{"formula": "Fe3Pt4PdNi4", "sg": "Pm", "xc": "DFT (r2SCAN)", "density of states within about 0.4 eV of the Fermi level [states/eV per atom]": 0.638, "spin polarisation near the Fermi level [%]": -55.39, "largest spin moment on one atom [μB]": 3.458}
{"formula": "intermetallic TiNbGa6", "sg": "P4/mmm, tetragonal", "case": "Si at the Ga position (Si_Ga) (next to 8 Ga and 4 Nb), 1 in 24", "xc": "DFT (PBEsol)", "density of states within about 0.4 eV of the Fermi level [states/eV per atom]": 0.256}
{"formula": "intermetallic ScAu4", "sg": "C2/m, monoclinic", "case": "neutral Sc vacancy (V_Sc), 30-atom cell", "xc": "hybrid DFT (HSE06)", "remark": "doubtful: the average over energy may be far from the value at the Fermi level itself, and can even change the other way", "density of states within about 0.4 eV of the Fermi level [states/eV per atom]": 0.285}
{"formula": "Ni2In3", "sg": "P-3m1", "xc": "DFT (PBEsol)", "density of states within about 0.4 eV of the Fermi level [states/eV per atom]": 0.348}
{"formula": "intermetallic Cu3Al", "sg": "P6_3/mmc, hexagonal", "xc": "DFT-LDA", "density of states within about 0.4 eV of the Fermi level [states/eV per atom]": 0.302}
{"formula": "Ta3Nb2C2N3", "sg": "P3m1", "case": "neutral N vacancy (next to 6 Ta), 40-atom cell", "xc": "r²SCAN+SOC", "density of states within about 0.4 eV of the Fermi level [states/eV per atom]": 0.421}
{"formula": "zirconium indium antimonide (ZrInSb2)", "sg": "Amm2, orthorhombic", "case": "neutral In-on-Zr antisite (In_Zr), 24-atom cell", "xc": "BLYP", "density of states within about 0.4 eV of the Fermi level [states/eV per atom]": 0.460}
{"formula": "Sn6GeSi3", "sg": "P1, triclinic", "case": "neutral Si vacancy (V_Si) (next to 1 Ge and 3 Si), 30-atom cell", "xc": "OFR2", "remark": "doubtful: a label or description may not fit the structure that was computed", "density of states within about 0.4 eV of the Fermi level [states/eV per atom]": 0.256}
{"formula": "Sc2Ti2BiSb", "sg": "I4mm", "case": "neutral Sc-on-Bi antisite, 30-atom cell", "xc": "WC", "density of states within about 0.4 eV of the Fermi level [states/eV per atom]": 1.175}
{"formula": "intermetallic SrCa2Ga2", "sg": "P4/mbm, tetragonal", "case": "neutral Sr vacancy (V_Sr), 30-atom cell", "xc": "HISS", "remark": "doubtful", "density of states within about 0.4 eV of the Fermi level [states/eV per atom]": 0.471}
{"formula": "Ti2MoC2Si", "sg": "P3m1, trigonal", "case": "neutral Si vacancy (V_Si) (12-fold site), 48-atom cell", "xc": "DFT (PBEsol)", "density of states within about 0.4 eV of the Fermi level [states/eV per atom]": 0.446}
{"formula": "Sn5Ge4Si", "sg": "C2", "xc": "DFT (PBEsol)", "remark": "doubtful: it relaxed to a cell whose proportions differ from the given one's by over 8%", "density of states within about 0.4 eV of the Fermi level [states/eV per atom]": 0.113}
{"formula": "intermetallic MnFe5Ni4", "sg": "P4/mmm, tetragonal", "case": "Co at the Ni position (Co_Ni) (next to 4 Fe, 4 Mn and 4 Ni), 12.5% Co", "xc": "DFT (PBEsol)", "density of states within about 0.4 eV of the Fermi level [states/eV per atom]": 1.070, "spin polarisation near the Fermi level [%]": 3.36, "net spin moment of the cell [μB]": 29.61, "largest spin moment on one atom [μB]": 2.428}
{"formula": "intermetallic TiCu4ZnAl2", "sg": "P4/mmm, tetragonal", "case": "Au at the Zn position (Au_Zn), 1 in 4", "xc": "DFT (r2SCAN)", "density of states within about 0.4 eV of the Fermi level [states/eV per atom]": 0.403}
{"formula": "zirconium copper germanide (Zr2CuGe4)", "sg": "Cmcm, orthorhombic", "case": "Si at the Ge position (Si_Ge) (site 3 of 4), 12.5% Si", "xc": "DFT-LDA", "density of states within about 0.4 eV of the Fermi level [states/eV per atom]": 0.301}
{"formula": "Sc4Ti4Si3Ge", "sg": "I4mm, tetragonal", "xc": "DFT (r2SCAN)", "density of states within about 0.4 eV of the Fermi level [states/eV per atom]": 0.799, "energy of mixing from ScTiSi and ScTiGe in the P4/nmm structure [meV/atom]": -0.129}